DFT results

1. SbFeO3 (space group #160), +1.5% [0001] uniaxial strain, lateral dimensions fixed: PBE hole mass (harmonic mean over directions) 1.599 m_e, largest spin moment on one atom 3.747 μB, energy relative to the unstrained cell 0.750 meV/atom, uniaxial stress, positive in tension 1.495 GPa
2. wurtzite GaN (space group P63mc), -1.5% biaxial strain in the (0001) plane: r2SCAN+D3(BJ)-ATM hole mass (harmonic mean over directions) 0.481 m_e, energy relative to the unstrained cell 7.464 meV/atom, mean in-plane stress, positive in tension -7.221 GPa; vs experiment: unstrained GaN (wurtzite, P63mc): hole mass 0.8 m_e
3. arsenic pentoxide (space group #43), (100) in-plane biaxial strain of -2.4%: PBEsol (remark: doubtful) hole mass (harmonic mean over directions) 3.040 m_e
4. vanadium(II) fluoride (space group #136), (001) in-plane biaxial strain of +1%: PBE hole mass (harmonic mean over directions) 3.374 m_e, largest spin moment on one atom 2.700 μB, energy relative to the unstrained cell 0.710 meV/atom, mean in-plane stress, positive in tension 1.322 GPa
5. SnHfSSe3 (space group P3m1): PBE+D3(BJ) hole mass (harmonic mean over directions) 0.544 m_e
6. InGaSn2O6 (space group #146): PBE hole mass (harmonic mean over directions) 1.879 m_e
7. thortveitite-type Mg2As2O7 (space group C2/m), -1% uniaxial strain along [100]: WC (remark: doubtful) hole mass (harmonic mean over directions) 1.402 m_e
8. InB2N3 (space group #193): LDA hole mass (harmonic mean over directions) 1.038 m_e
9. cubic zirconia (space group #225): r2SCAN+SOC hole mass (harmonic mean over directions) 0.713 m_e
10. germanium selenide (space group #186), pressure: 2 GPa: PBE hole mass (harmonic mean over directions) 0.282 m_e
11. Sc5GaN6 (space group C2/m), +4.5% shear strain between [001] and [010]: PBE (remark: doubtful: the gap is so narrow that the bands may be inverted) hole mass (harmonic mean over directions) 0.369 m_e
12. Sr2PbZrO6 (space group #225): LDA (remark: doubtful) hole mass (harmonic mean over directions) 1.223 m_e
13. Al3Ta3N8 (space group #6): PBEsol (remark: doubtful) hole mass (harmonic mean over directions) 1.352 m_e
14. PbGeC2 (space group #156): PBEsol (remark: doubtful: the gap is so narrow that the bands may be inverted) hole mass (harmonic mean over directions) 0.117 m_e
15. In2Ga3Al3N8 (space group #6), +2.25% shear deformation between [001] and [010]: PBE (remark: doubtful: the differences between the cells may be largely numerical noise or rounding) hole mass (harmonic mean over directions) 0.578 m_e
16. HfZrGe2O8 (space group #12): r2SCAN+D3(BJ) (remark: doubtful) hole mass (harmonic mean over directions) 1.295 m_e